## S on C's site with added H near the interface of SiO2 on 4H-SiC(11-20), 2.2 Å into the 4H-SiC from interface 1
HSE06 results
remark: one site in one model; not checked against measurements
passivation energy (negative if exothermic) relative to molecular H₂, for EF at the 4H-SiC mid-gap: -0.45 eV

## O vacancy with added H near the Al₂O₃/In₀.₅Ga₀.₅As(110) interface, on the amorphous Al₂O₃ side, 0.3 Å from interface 1 between Al₂O₃ and the top (110) face of In₀.₅Ga₀.₅As
HISS results
remark: one site in one model; includes a wider rearrangement of the stack; the passivant doesn't stay bonded at the defect; its depth differs with its charge; not checked against measurements
ΔE(passivation) with H₂ molecules as the source or sink of atoms, for εF at midgap in In₀.₅Ga₀.₅As (negative values exothermic): -0.49 eV

## an O vacancy with added H near the interface of orthorhombic Hf0.5Zr0.5O2(100) on amorphous Al2O3, 0.7 Å into the amorphous Al2O3 from interface 1
r2SCAN results
remark: one site in one model; a lower structure may be missing; not checked against measurements
passivation energy ΔE_pass relative to gas-phase H₂ (negative = exothermic), EF at midgap of orthorhombic Hf₀.₅Zr₀.₅O₂: -0.10 eV

## Ga vacancy with added 2 H near the interface of Si3N4 on the polar faces of Al0.25Ga0.75N, in Al₀.₂₅Ga₀.₇₅N, 3.2 Å from the metal-polar Al₀.₂₅Ga₀.₇₅N(0001)/Si₃N₄ interface (no. 1)
HISS results
remark: one site in one model; not checked against measurements
ΔE(passivation) with H₂ molecules as the source or sink of atoms, for εF at midgap in Al₀.₂₅Ga₀.₇₅N (negative values exothermic): -5.29 eV

## complex of hydrogen with silicon-site boron close to where Si₄O₅N₂ meets (001)-oriented Si, 7.7 Å on the silicon side of interface no. 1
HSE06 results
remark: one site in one model; not checked against measurements
passivation energy relative to H₂ molecules (negative if exothermic) with the Fermi level at Si midgap: 0.47 eV

## an N vacancy with added 2 H near the interface of Al2O3 on Al0.25Ga0.75N(0001), 1.5 Å into the Al0.25Ga0.75N from interface 1, the Ga face, (0001), of Al0.25Ga0.75N against Al2O3
HSE06 results
remark: one site in one model; the defect moves or rebonds away from this site; includes a wider rearrangement of the stack; a lower state of another sort isn't counted; an unsure charge correction; its depth differs with its charge; not checked against measurements
ΔE(passivation) with H₂ molecules as the source or sink of atoms, for εF at midgap in Al₀.₂₅Ga₀.₇₅N (negative values exothermic): 0.64 eV

## O dangling bond (backed by one Si) with added H near the interface of amorphous SiO2 on monolayer MoS2, 0.8 angstroms inside the SiO₂ (amorphous) from interface 2
HISS results
remark: one site in one model; a lower structure may be missing; the same calculation in HSE06 missed its lab check
passivation energy relative to molecular H₂, EF at mid-gap of single-layer MoS₂, negative when exothermic: -2.74 eV

## complex of hydrogen with silicon-site phosphorus close to where Si₃N₄ meets (001)-oriented Si, 9.3 Å on the silicon side of interface no. 1
HISS results
remark: one site in one model; the passivant doesn't stay bonded at the defect; its depth differs with its charge; not checked against measurements
passivation energy relative to H₂ molecules (negative if exothermic) with the Fermi level at Si midgap: 1.37 eV

## a Ga vacancy with added 3 H near the interface of Al2O3 on GaN(0001), 0.8 Å into the GaN from interface 1, the Ga face, (0001), of GaN against Al2O3
HISS results
remark: one site in one model; the defect moves or rebonds away from this site; includes a wider rearrangement of the stack; an unsure charge correction; not checked against measurements
ΔE(passivation) with H₂ molecules as the source or sink of atoms, for εF at midgap in GaN (negative values exothermic): -7.13 eV

## an O vacancy with added H near the interface of amorphous SiO2 on β-Ga2O3(-201), 1.0 Å into the β-Ga2O3 from interface 1
r2SCAN results
remark: one site in one model; the passivant doesn't stay bonded at the defect; an unsure charge correction; its depth differs with its charge; not checked against measurements
passivation reaction energy (negative if exothermic) exchanging atoms with H2 molecules (Fermi level at mid-gap of β-Ga2O3): -0.79 eV

## substitutional W on an Ga site with added H near the amorphous Al₂O₃/amorphous InGa₃Zn₂O₈ interface, 0.6 angstroms inside the InGa₃Zn₂O₈ (amorphous) from interface 1
r2SCAN results
remark: one site in one model; includes a wider rearrangement of the stack; an unsure charge correction; the passivant doesn't stay bonded at the defect; its depth differs with its charge; not checked against measurements
E_reaction (passivation, H₂ reservoir) at EF = E_midgap of amorphous InGa₃Zn₂O₈, negative for exothermic: -1.50 eV

## B on Si's site with added H near the interface of pseudomorphic Si0.75Ge0.25 on Si(001), 0.7 Å on the silicon side of interface no. 1
r2SCAN results
remark: one site in one model; not checked against measurements
ΔE(passivation) with H₂ molecules as the source or sink of atoms, for εF at midgap in Si₀.₇₅Ge₀.₂₅ (negative values exothermic): 0.73 eV